Simulation summary

| crystal | space group | measured | theory | remark | result |
|---|---|---|---|---|---|
| tetragonal Ta₄Ra₄O₁₁(102) surface | P4/mmm | - | DFT (r2SCAN) | - | surface energy γ 1.18 J/m2 |
| cubic VIn₃O₆ | Ia3̄ | - | hybrid DFT (HSE06) | - | magnetization M 0.00 Bohr magnetons per atom |
| NiAs-type MnSe | - | MnSe (Fm-3m): formation enthalpy = -178 kJ/mol | DFT (r2SCAN) | - | E_form -0.93 eV per atom |
| orthorhombic Mo₅B₆(111) surface | Cmmm | - | DFT (r2SCAN) | - | surface energy γ 2.37 J/m2 |
| orthorhombic AuCs₃ | Cmcm | - | optB86b-vdW | - | isolated-layer ionization energy IE (work function if metallic) 2.48 eV; vacuum level difference across the freestanding monolayer 0.00 eV; calculated bandgap difference ΔEg (isolated layer minus bulk crystal) 0.00 eV; isolated-layer net areal moment density m/A 0 μB per nm²; exfoliation energy 18.5 meV/Å² |
| Tl-1212 Cu₂YSr₂TlO₇(001) surface | - | - | DFT (r2SCAN) | may be polar | surface energy γ 1.12 J/m2 |
| wurtzite-stannite MnCu₂SiSe₄ | - | - | DFT (r2SCAN) | - | ρ 5.03 g cm⁻³; energy relative to competing phases 3 meV/atom; atomisation energy per atom 3.74 eV per atom |
| SbClOF8 | Pna21 | - | r2SCAN+rVV10 | - | E_form -1.67 eV per atom |